DFT results

Formula  System  Functional  Remark  Electronic energy of the product complex relative to the separated reactants [kJ/mol]
the aqueous cleavage of the Si-N bond of Si(NH2)2(OH)-NHSiH3 (a cluster model of silicon nitride) by H3PO4  1 further explicit water, etchant at 1 mol/L, associative path  ωB97M-V/SMD//B3LYP-D4  this method missed its lab check  -140.3
Si–O bond cleavage in Si(OH)2F-OSiH3 (a cluster model of SiO2) by HF2⁻ in aqueous solution  associative attack at 1 molar etchant, with 4 more water molecules included explicitly  ωB97M-V/SMD//B3LYP-D4  this method missed its lab check  -81.4